Calculated properties

DFT (LDA) predicts that wurtzite GaN with Yb on 16.7% of the cation sites (stress-free, one quasi-random Ga40Yb8N48 cell, single domain) (remark: not checked against measurements) has a piezoelectric coefficient e33 of 1.34 C/m2, a piezoelectric coefficient e31 of -0.55 C/m2, a piezoelectric coefficient e15 of -0.32 C/m2 and an effective piezoelectric stress coefficient e31,f of a clamped film of -1.10 C/m2.
r2SCAN+rVV10 gives HfO2:La (Pca2₁, 6.25% cation-site substitution, 1.56% of O sites vacant for charge balance) (biaxially strained (+3%) (001) film, one Hf30La2O63 special quasi-random supercell, monodomain state, direction 1 the long axis and direction 3 the polar axis, with P measured from fluorite) (remark: not checked against measurements) a piezoelectric coefficient e33 of -2.94 C/m2, a piezoelectric coefficient e31 of -5.19 C/m2, a piezoelectric coefficient e32 of -2.75 C/m2, a piezoelectric coefficient e15 of -1.02 C/m2 and a piezoelectric coefficient e24 of 0.07 C/m2.
DFT (PBEsol) predicts that ZrO2:Ca (Pca2₁, 3.12% cation-site substitution, 1.56% of O sites vacant for charge balance) (biaxially strained (-3%) (001) film, one Zr31CaO63 special quasi-random supercell, monodomain state, direction 1 the long axis and direction 3 the polar axis, with P measured from fluorite) (remark: not checked against measurements; functionals disagree widely) has a piezoelectric coefficient e33 of -0.43 C/m2.
r2SCAN+rVV10 predicts that wurtzite Ga0.75Sc0.25N with 12.5% Lu on the cation sublattice (fully relaxed, single Ga30Sc12Lu6N48 SQS, single domain) (remark: not checked against measurements) has a piezoelectric coefficient e33 of 2.23 C/m2, a piezoelectric coefficient e31 of -0.63 C/m2, a piezoelectric coefficient e15 of -0.23 C/m2 and an effective piezoelectric stress coefficient e31,f of a clamped film of -2.04 C/m2.
r2SCAN+rVV10 predicts that wurtzite Zn0.67Mg0.33O with 4.17% Sr on the cation sublattice (fully relaxed, single Zn30Mg16Sr2O48 SQS, single domain) (remark: not checked against measurements) has a piezoelectric coefficient e33 of 1.51 C/m2, a piezoelectric coefficient e31 of -0.65 C/m2, a piezoelectric coefficient e15 of -0.48 C/m2 and an effective piezoelectric stress coefficient e31,f of a clamped film of -1.54 C/m2.
hybrid DFT (HSE06) predicts that polar orthorhombic (Pca21) ZrO2 with Si on 6.25% of the cation sites, with the dopants filling adjacent cation planes in turn, normal to the polar phase's b axis (stress-free, Zr30Si2O64 cell, single domain, axis 1 the long one and 3 along the polarization as counted from fluorite) (remark: not checked against measurements) has a piezoelectric coefficient e33 of -1.93 C/m2, a piezoelectric coefficient e31 of -1.84 C/m2, a piezoelectric coefficient e32 of -1.43 C/m2, a piezoelectric coefficient e15 of -0.34 C/m2 and a piezoelectric coefficient e24 of 1.10 C/m2.
DFT (LDA) gives ZrO2 (polar orthorhombic, No. 29) doped with In and Ta on 6.25% and 6.25% of the cation sites respectively (fully relaxed, one Zr28In2Ta2O64 special quasirandom structure (SQS), single-domain, x_1 along the long axis and x_3 along P, with P referenced to fluorite) (remark: not checked against measurements) a piezoelectric coefficient e33 of -1.77 C/m2, a piezoelectric coefficient e31 of -1.48 C/m2, a piezoelectric coefficient e32 of -1.66 C/m2, a piezoelectric coefficient e15 of -0.19 C/m2 and a piezoelectric coefficient e24 of 0.76 C/m2.
hybrid DFT (HSE06) predicts that polar orthorhombic (Pca21) Hf0.5Zr0.5O2 with Ti on 3.12% of the cation sites (stress-free, one quasi-random Zr16Hf15TiO64 cell, single domain, axis 1 the long one and 3 along the polarization as counted from fluorite) (remark: not checked against measurements) has a piezoelectric coefficient e33 of -1.55 C/m2, a piezoelectric coefficient e31 of -2.44 C/m2, a piezoelectric coefficient e32 of -1.85 C/m2, a piezoelectric coefficient e15 of -0.44 C/m2 and a piezoelectric coefficient e24 of 0.55 C/m2.
r2SCAN+rVV10 predicts that wurtzite Al0.67Sc0.33N with 2.08% Y on the cation sublattice (fully relaxed, single Al31Sc16YN48 SQS, single domain) (remark: not checked against measurements) has a piezoelectric coefficient e33 of 2.56 C/m2, a piezoelectric coefficient e31 of -0.74 C/m2, a piezoelectric coefficient e15 of -0.26 C/m2 and an effective piezoelectric stress coefficient e31,f of a clamped film of -2.43 C/m2.
r2SCAN+rVV10 gives the polar Pca2₁ phase of Hf0.5Zr0.5O2 with 12.5 cat.% Nb and N on 6.25% of anion sites (fully relaxed, one Hf14Zr14Nb4O60N4 special quasirandom structure (SQS), single-domain, x_1 along the long axis and x_3 along P, with P referenced to fluorite) (remark: not checked against measurements) a piezoelectric coefficient e33 of -1.39 C/m2, a piezoelectric coefficient e31 of -2.06 C/m2, a piezoelectric coefficient e32 of -1.84 C/m2, a piezoelectric coefficient e15 of -0.37 C/m2 and a piezoelectric coefficient e24 of 0.77 C/m2.
DFT (r2SCAN) predicts that polar orthorhombic (Pca21) Hf0.5Zr0.5O2 (biaxially strained (+2%) (011) film, one Hf16Zr16O64 special quasi-random supercell, monodomain state, direction 1 the long axis and direction 3 the polar axis, with P measured from fluorite) (remark: not checked against measurements) has a piezoelectric coefficient e33 of -1.77 C/m2, a piezoelectric coefficient e31 of -3.46 C/m2, a piezoelectric coefficient e32 of -2.15 C/m2, a piezoelectric coefficient e15 of -0.64 C/m2 and a piezoelectric coefficient e24 of 0.57 C/m2.
r2SCAN+rVV10 predicts that wurtzite Al0.83Sc0.17N with 12.5% Gd on the cation sublattice (fully relaxed, single Al34Sc8Gd6N48 SQS, single domain) (remark: not checked against measurements) has a piezoelectric coefficient e33 of 2.16 C/m2, a piezoelectric coefficient e31 of -0.71 C/m2, a piezoelectric coefficient e15 of -0.32 C/m2 and an effective piezoelectric stress coefficient e31,f of a clamped film of -1.85 C/m2.